First-principles data

Compound	Space group	System	Functional	Remark	Result
GaAgSr₂	P2₁/m	barium-on-strontium substitution (Ba_Sr) (next to 4 Ag and 3 Ga), 1 in 16	DFT (PBEsol)	-	average DOS within approximately ±0.4 eV of the Fermi level 0.748 states/eV per atom
Hf₃S₂Se₂Te₂	C2	neutral sulfur-on-tellurium antisite (S_Te), 27-atom cell, from the pure elements	rev-vdW-DF2	-	formation energy E_f -1.36 eV
Al₂Ga₃P₄Sb(0 1 0) slab	Imm2	5.9 Å film	r2SCAN meta-GGA	doubtful	work function Φ 4.94 eV
ScSe₅	Cmcm	nanosheet, 2 layers	rVV10	doubtful	average DOS within approximately ±0.2 eV of the Fermi level 0.384 states/eV per atom
zeta-Nb₂O₅	-	scandium-on-niobium substitution (Sc_Nb), 1 in 8	r2SCAN meta-GGA	-	net spin magnetisation per cell 2 μ_B; max. atomic spin moment m_s 0.658 μ_B
Ga₂InAs₂Sb(0 1 0) slab	Cm	10.5 Å film	optPBE-vdW	-	ionization potential 4.95 eV
ZnCd₅S₆	P31m	-	TASK	-	theoretical largest E_g near the Fermi energy 2.818 eV; theoretical energy of the lowest unoccupied state relative to the highest occupied state 2.818 eV
Zn₈IrMg₃	Cm	neutral magnesium vacancy defect (Vac_Mg) (next to 1 Ir, 3 Mg and 12 Zn), 36-atom cell, from the pure elements	HSE06 hybrid DFT	doubtful: it includes the strain energy of another functional's geometry	formation energy E_f 1.10 eV
LuSeO₃F(1 0 0) slab	P2₁/m	8.5 Å film	r2SCAN+rVV10	-	ionization potential 7.64 eV
AlGa₃La₃	P1̄	neutral gallium vacancy defect (Vac_Ga) (next to 2 Ga), 28-atom cell, from the pure elements	PET-OMat-S (machine-learned potential)	-	formation energy E_f 1.93 eV
InTlCo₃O₈	Cm	-	PET-OMat-S (machine-learned potential)	-	B_0 149 GPa
HfSiGe₅C₇	Cm	-	r2SCAN meta-GGA	-	atomic volume 12.3 A^3/atom